Simulation summary

silicon dangling bond with two N neighbors and one O neighbor, near the interface between Si(001) and Si<sub>2</sub>N<sub>2</sub>O (3.4 Å into the amorphous Si2N2O from interface 2, total charge 0, reaction: Si• + H2 → Si-H + H) was studied in r²SCAN+rVV10 (remark: one path at one site in one model; the released atom ends up bonded, not free; not checked against measurements), where its formation energy of the initial state from the neutral dangling bond and gas-phase H<sub>2</sub> equals 0.22 eV, its apparent activation energy relative to the separated neutral dangling bond and gas-phase H<sub>2</sub> equals 1.01 eV and its ΔE(∞), reactants and products each at infinite separation equals 0.96 eV. Within RPBE, three-coordinated Si defect (2 × Si, 1 × O neighbors) near the interface of Si(001) with Al<sub>2</sub>O<sub>3</sub> (0.6 Å into the Si from interface 2, the lower (001) face of Si against Al2O3, total charge 0, reaction: Si• + H2 → Si-H + H) (remark: one path at one site in one model; the released atom ends up bonded, not free; the same calculation in HSE06 missed its lab check) is found to have a formation energy of the initial state from the neutral dangling bond and gas-phase H<sub>2</sub> of 0.42 eV, an apparent activation energy relative to the separated neutral dangling bond and gas-phase H<sub>2</sub> of 1.22 eV and a ΔE(∞), reactants and products each at infinite separation of 1.30 eV.